crystal & space group & functional & electronic contribution to the dielectric constant from r2SCAN \\
\hline
LiMg2InTe4 & I-42m & DFT (r2SCAN) & 5.65 \\
LiBe2GaTe4 & I-42m & DFT (r2SCAN) & 7.08 \\
GeO & P212121 & DFT (r2SCAN) & 6.38 \\
AgCd2AlO4 & I-42m & DFT (r2SCAN) & 4.70 \\